Crystal; Symmetry; System; Theory; Remark; Result
α-cristobalite SiO2(101) with a surface Si–CH3 density of 4.9 nm⁻²; -; "C atom (in C4F6; bonded to F and 2 C, and to Si of the surface) of reacted hexafluorobutadiene (turned into C5H3F6 (with CH3 from the slab, on Si)), adsorbate coverage of 0.61 per nm²"; r²SCAN ΔSCF on r²SCAN+rVV10 geometries; "its lab check passed, but had no case like this; other products may be lower"; core-level C 1s binding energy (from the vacuum level of the adsorbate-free surface, calibrated to one measured line) 292.35 eV
GaP; P63mc; inclusion of four cubically stacked layers on (0001), both faces together; r2SCAN; not checked against measurements; "fault energy -101 mJ/m²; fault energy before relaxation -96.8 mJ/m²"
Sigma-3 (110)/(114)[1-10] asymmetric tilt grain boundary in face-centered cubic Ir; -; -; PBEsol; not checked against measurements; work of separation 5.45 J/m²
clean (110) surface of molybdenum; -; "HfCl4 adsorbed on a full inhibitor layer of butylphosphonic acid (bound by BuPO3H2 → PC4H10O3* + ½ H2; 5.9 per nm²), supercell area 1.54 nm², p_gas = 10 Pa"; transition-state theory on r²SCAN+rVV10; "not checked against measurements; with estimated vibrations"; log10 of the equilibrium fractional coverage by the intact molecule, ignoring reactions (250 °C) -10.0
surface reaction CH2CHOH_ads → CH2COH_ads + H_ads on single-crystal Rh(111); -; -; harmonic transition-state theory on optB88-vdW//rev-vdW-DF2; the same calculation in rev-vdW-DF2 missed its lab check on barriers; "log10 of the forward rate constant in s⁻¹ (200 °C) 9.4; log10 of the forward rate constant in s⁻¹ (300 °C) 10.1; log10 of the forward rate constant in s⁻¹ (400 °C) 10.6; log10 of the backward rate constant in s⁻¹ (300 °C, per site at unit coverages) 7.1; log10 of the reaction probability per collision from the gas (300 °C) 0.0"
unsupported (111) nanosheet comprising 3 cationic layers of orthorhombic Pca21-Hf0.5Zr0.5O2; -; c as the polar axis, Hf and Zr alternating plane by plane, 4 O removed from each face of the 45 Å² slab cell with 2 F added for each one; r²SCAN+rVV10; "not checked against measurements; it may have no barrier to the lower form; only metastable"; "vacuum level at the polarization's positive face minus that at its negative face 0.17 eV; change in ionisation energy from the bare film (from the bulk band edge, mean of both faces) 1.71 eV"
AlMe2Cl adsorbed on hydroxylated β-Ga2O3(010), with 5.8 terminal OH and 5.8 bridging OH per nm²; -; molecular adsorption, coverage 0.73 nm⁻²; r²SCAN+rVV10; "not checked against measurements; counts from the monomer, though the vapour can be largely dimers"; adsorption energy (negative if bound) -2.04 eV
Zr; P63/mmc; interstitial copper (Cu_i) diffusion; PBEsol on r²SCAN geometries; "not checked against measurements; a lower path may be missing; activation energies built on it missed their lab check"; migration barrier (in all three dimensions) 0.21 eV
the gas-phase ion-pair formation e⁻ + SnH(NH2)2 → Sn(NH2)2⁺ + H⁻ + e⁻; -; -; ωB97M-V//ωB97X-D3(BJ); not checked against measurements; thermochemical threshold energy at 0 K 8.78 eV
amorphous Ta2O5 surface bearing 4.7 OH groups per nm²; -; reaction O-H* + MoO2Br2 → O-MoOBr2(OH)*, A = 1.27 nm² per cell; rev-vdW-DF2//r²SCAN+rVV10; "r2SCAN+rVV10 missed its lab check on barriers; a higher saddle may lie on the way; one patch of a glass that a learned potential made; other bonds change too; the slab has a lower form"; transition-state energy (relative to the separated reactants) -1.19 eV
clean alpha-Al2O3 (0001); -; ordered monolayer of the thiol C2H6S (R-SH → RS* + H*, R = ethyl, H* on a surface anion), coverage 3.41 molecules nm⁻², 2 per surface cell; rev-vdW-DF2; -; "mean number of bonds to the surface 1 per molecule; mean bond length from the molecule's S to the surface's Al 2.21 Å"
bare InP(110); -; "N atom (in C2H6N; bonded to 2 C, and to In of the surface) of the adsorbed product of the step SiMe3(NMe2) → SiMe3* + NMe2*, coverage 0.68 per nm²"; r²SCAN on r²SCAN+rVV10 geometries; the product may have lower forms; "Bader charge of N (ground state) -1.26 e; Bader charge of N (with the core hole, counting its charge) -1.19 e; adsorbate's gain of Bader electrons with the core hole (which overstates the charge transfer) 0.36"